Calculated properties

Crystal  System  Theory  Result
clean Si(001)-2×1 with its top two layers of Ge  reaction SiH2Cl2(g) → SiH2Cl* + Cl* (dissociative adsorption; the two halves go to facing atoms of two dimer rows) at whichever two nearby dimer atoms give the lowest path (bare Ge and bare Ge), 2.36 nm² cell  r²SCAN+rVV10  d_Si-Ge (new bond, final state) 2.37 Å; d_Cl-Ge (new bond, final state) 2.24 Å
H-covered Ge(111)  reaction SiH2Cl2(g) + H* → SiH2Cl* + HCl(g) (exchange with a surface group; the two bonds swap partners) at a surface Ge atom, 1.25 nm² cell  r²SCAN+rVV10  d_Si-Ge (new bond, final state) 2.37 Å